Computed values

formula  space group  case  theory  remark  result
amorphous SiO₂ surface with an OH density of 4.1 nm⁻²  -  reaction O-[C4H12NSi]* + MoF6 → O-MoF5* + [C4H12NSi]F at a full inhibitor layer of bis(dimethylamino)dimethylsilane (bound by SiMe2(NMe2)2 + H* → SiC4H12N* + C2H7N; 2.1 per nm²), less one molecule per cell,, 1.45 nm² supercell, gas pressure 10 Pa  transition-state theory on optB88-vdW//r2SCAN+rVV10  not checked against measurements; its electronic state is in doubt; one patch of a glass that a learned potential made; the reference layer relaxed to a lower form; the slab has a lower form; with estimated vibrations  log10 of the net turnover frequency in s⁻¹ at 250 °C, neglecting competing reactions -14.4; log10 of the net turnover frequency in s⁻¹ at 400 °C, neglecting competing reactions -11.1; log10 of the net turnover frequency in s⁻¹ at 550 °C, neglecting competing reactions -8.9
gas-phase dissociative electron attachment e⁻ + BMe3 → BMe2 + CH3⁻  -  -  CCSD(T)//ωB97X-D3(BJ)  not checked against measurements  thermodynamic threshold energy at 0 K 4.35 eV
the reaction SiH3SiHSiH3* → SiH3SiH* + SiH3* on Si/Ti-terminated C54-TiSi2(131) (axes a < b < c)  -  -  r2SCAN+rVV10//rev-vdW-DF2  not checked against measurements; an adsorbate has partly split  surface reaction energy ΔE, each adsorbate in its own cell -0.87 eV
bare Ru(0001)  -  reaction HfCl4 → HfCl3* + Cl* at a full inhibitor layer of N,N-dimethylaniline (bound by PhNMe2 → C8H10N* + ½ H2; 1.9 per nm²), 1.57 nm² cell  r2SCAN+rVV10  the inhibitors move aside, over an unknown barrier  reacting Hf-Cl distance at the transition state 3.12 Å; reacting Hf-Ru distance at the transition state 2.71 Å; reacting Cl-Ru distance at the transition state 2.71 Å
(2×2)-O_fcc/Ir(111) at θ_O = 0.25  -  C atom (in C10H10Co2O4; bonded to H, C and Co, and to Ir of the surface) of reacted dicobalt hexacarbonyl tert-butylacetylene (split into C10H10Co2O4 (on Ir), CO (on Ir and O) and CO2 (with O from the slab, with no bond to the surface)), coverage = 0.98/nm2  RPBE ΔSCF on r2SCAN+rVV10 geometries  its lab check passed, but had no case like this; other products may be lower  EB(C 1s) (EF = 0, calibrated to one experimental line) 283.13 eV
GaAs  -  N dopant on an As site complexed with a vacancy on the As sublattice, charge state -1  r²SCAN  such values missed their lab check; one k-point can split like atoms by about 0.3 eV  initial-state chemical shift of the As 3d binding energy with respect to the defect-free host, averaged over 2 atoms located 5.1 Å from the center of the defect -0.17 eV; As 3d initial-state CLS (binding-energy scale, perfect-crystal reference) of one atom at a distance of 5.3 Å from the defect centre -0.34 eV; As 3d initial-state CLS (binding-energy scale, perfect-crystal reference) of one atom at a distance of 5.9 Å from the defect centre -0.17 eV; As 3d initial-state CLS (binding-energy scale, perfect-crystal reference) of one atom at a distance of 6.1 Å from the defect centre -0.31 eV
free-standing (011) slab of polar orthorhombic (Pca21) ZrO₂ with 8 cation layers  -  polar c axis, 1 O replaced by N on the positive surface and as many H⁺ adsorbed on the negative surface per 38 Å² cell  r2SCAN+rVV10  not checked against measurements  (d_7,8 − d_bulk)/d_bulk for cation planes numbered from the +P face -9.8 %
coincidence interface of Ru(0001) with Ti(0001)  -  16:13 surface cells in registry, relative rotation 13.9°, titanium strained by 2.2% and 2.2%  GGA-PBEsol  not checked against measurements; an idealized interface  W_sep for cleavage within the Ru, interfacial Ru layer left on the interface 4.83 J/m2
amorphous In-Ga-Zn oxide (In:Ga:Zn = 1:1:2)  -  Zn atom (bonded to 4 O; 2.56 Å from the defect) at interstitial H (charge +1; as a hydroxyl; nearest metals Zn at 2.6 Å, In at 2.6 Å, In at 2.8 Å, Zn at 2.8 Å and Ga at 3.0 Å)  r²SCAN  such values missed their lab check; a learned potential made the glass; the sign means little, as η is near 1  ⁶⁷Zn quadrupole coupling constant (C_Q) 25.1 MHz; electric field gradient asymmetry parameter 0.98
Al3Ni  Pnma  0.2 at.% excess Ni  r2SCAN + dilute-defect thermodynamics  this method missed its lab check on diffusion in compounds  effective activation energy for diffusion via Al vacancies along the b axis at 300 °C (formation + migration) 1.79 eV; effective activation energy for diffusion via Ni vacancies along the b axis at 300 °C (formation + migration) 4.37 eV; Q_eff for Al interstitial-mediated diffusion, ∥ b, 300 °C (E_f + Em) 2.79 eV; Q_eff for Ni interstitial-mediated diffusion, ∥ b, 300 °C (E_f + Em) 1.16 eV
hydrogen-terminated Si₀.₅Ge₀.₅ (100) in the 2×1 reconstruction with singly capped dimer atoms  -  recoil ejection of GeH from the surface, kick 25° from the outward normal at a random open azimuth to the group GeH as a whole, which has 2 Ge-Ge and 1 Ge-Si bonds to the surface and whose Ge lies 1.45 Å below the highest atom, 1.22 nm² cell at 0 K  PBEsol on r2SCAN geometries  not checked against measurements  frozen-fragment dissociation energy for loss of neutral GeH 6.09 eV
Rh8Zn5B4  Cmmm  r2SCAN structure, axes c < a < b  r²SCAN  -  specific Sharvin conductance, (001) plane 0.538 ×10¹⁵ S/m²; specific Sharvin conductance, (100) plane 0.376 ×10¹⁵ S/m²; specific Sharvin conductance, (010) plane 0.270 ×10¹⁵ S/m²; specific Sharvin conductance, (110) plane 0.358 ×10¹⁵ S/m²; specific Sharvin conductance, (101) plane 0.518 ×10¹⁵ S/m²; specific Sharvin conductance, (011) plane 0.531 ×10¹⁵ S/m²
the gas-phase ligand exchange RuOF4 + Al(CH3)3 → RuO(CH3)F3 + Al(CH3)2F  -  -  ωB97M-V//ωB97X-D3(BJ)  not checked against measurements  ΔH_rxn at 298 K -241.2 kJ mol⁻¹; Gibbs free energy change for the reaction at 100 °C and 1 bar -247.3 kJ mol⁻¹; Gibbs free energy change for the reaction at 200 °C and 1 bar -249.3 kJ mol⁻¹; Gibbs free energy change for the reaction at 300 °C and 1 bar -251.4 kJ mol⁻¹; Gibbs free energy change for the reaction at 400 °C and 1 bar -253.4 kJ mol⁻¹
amorphous InGaZnO4 (cooled at 270 K/ps)  -  O atom (bonded to 2 In, 1 Ga and 1 Zn; 3.53 Å from the defect) at an O vacancy holding one H (charge -1; as H on metal; the missing O was bonded to 1 In and 3 Zn; nearest metals In at 1.6 Å, In at 1.8 Å, Zn at 2.0 Å, Zn at 3.6 Å and In at 3.9 Å)  r²SCAN  such values missed their lab check; a learned potential made the glass; metals trap two of the electrons, and in HSE06 such forms are almost never as stable as charge +1; includes a lasting rearrangement of the glass  ¹⁷O QCC (C_Q) -3.69 MHz; electric field gradient asymmetry parameter 0.40
reaction of Nb(CH₃)₃Cl₂ with SiH₄ to form Nb(SiH₃)(CH₃)₂Cl₂ and CH₄ in the gas phase  -  -  r2SCAN-D4//ωB97X-D3(BJ)  not checked against measurements  ΔH_rxn at 298 K -11.8 kJ mol⁻¹
polar orthorhombic (Pca21) HfO2 with Pb on 6.25% of the cation sites and compensating vacancies on 3.12% of the O sites  -  stress-free, one quasi-random Hf30Pb2O62 cell  LDA  not checked against measurements  calculated Eg (counting any defect levels) 2.83 eV
bixbyite In₂O₃  -  F dopant on an O site complexed with a vacancy on the In sublattice, charge -1, spin 1/2, on the In site with 6 O at a mean 2.19 Å, about C1 symmetry, nucleus: In with 6 O at 2.13 to 2.26 Å, 4.76 Å from the atom with the most spin  r2SCAN on HSE06 geometries  this charge is never the stable one  ¹¹⁵In nuclear quadrupole coupling constant -85.9 MHz; ∫(ρ↑ − ρ↓) dV over the atom's Voronoi cell 0.001 electrons
clean (100)-oriented TiN surface  -  (cyclopentadienyl)indium adsorbed, 1.16 nm² supercell, gas pressure 10 Pa  transition-state theory on r2SCAN+rVV10  not checked against measurements; its electronic state is in doubt  log10 of the fractional coverage of physisorbed or chemisorbed intact molecules in equilibrium with the gas at 250 °C, not counting reactions -5.3
Al  Fm-3m  cleavage through a sheet of interstitial O in the (111) plane, 3.63 O per nm² or 1 per 4 primitive cells of the plane, neutral cell, cut between atomic planes 2.30 Å apart  r²SCAN  not checked against measurements  change in unrelaxed cleavage energy per O atom with respect to the pristine crystal -0.97 eV; ideal cleavage strength (rigid separation) 10.3 GPa; change in peak cohesive stress (σ_max − σ_max,pure)/σ_max,pure -24.0 %
the gas-phase dissociative ionization e⁻ + C3F6 → C2F3 + CF3⁺ + 2 e⁻  -  parent molecule: hexafluoropropene  ωB97M-V//ωB97X-D3(BJ)  -  thermodynamic threshold energy at 0 K 13.69 eV
Sr-Mo co-doped m-ZrO₂ (P21/c), 6.25 cat% Sr and 6.25 cat% Mo  -  unstressed, disorder represented by a single Zr₂₈Sr₂Mo₂O₆₄ quasirandom cell  r2SCAN+rVV10  -  average clamped static dielectric constant 22.4; smallest principal component of the clamped static dielectric tensor 17.9; median principal value of the static relative permittivity tensor, constant strain 24.1; largest principal static dielectric constant at fixed strain 25.1
an isolated pair of neutral Ne and P atoms  -  lowest electronic state found, head-on collision, by centre-of-mass energy  scalar-relativistic CCSD(T)  not checked against measurements  r_min at 1 eV 2.164 Å; r_min at 3 eV 1.795 Å; r_min at 10 eV 1.290 Å; r_min at 30 eV 1.015 Å; r_min at 100 eV 0.774 Å; r_min at 300 eV 0.572 Å
amorphous ternary oxide containing gallium and zinc in a mole ratio of 2 to 1  -  O atom (neighbours Ga at 1.86 Å (which has 4 O), Zn at 1.95 Å (5 O), Ga at 2.03 Å (4 O), Ga at 2.09 Å (5 O); 3.92 Å from the defect) at an O vacancy holding two H (charge 0; as two H on metals; the missing O was bonded to 3 Ga; nearest metals Ga at 1.9 Å, Ga at 2.0 Å, Ga at 2.4 Å, Ga at 3.3 Å and Ga at 3.4 Å)  LAK on r2SCAN geometries  such values missed their lab check; a learned potential made the glass; the sign means little, as η is near 1  ¹⁷O QCC (C_Q) -2.02 MHz; electric field gradient asymmetry parameter 0.91
the gas-phase reaction GaCl2(NMe2) → GaHCl2 + MeN=CH2  -  -  transition-state theory on PBE0-D3(BJ)  not checked against measurements  log10 of the HPL rate constant k∞ in s⁻¹ at 200 °C -6.9; log10 of the HPL rate constant k∞ in s⁻¹ at 300 °C -3.3; log10 of the HPL rate constant k∞ in s⁻¹ at 400 °C -0.8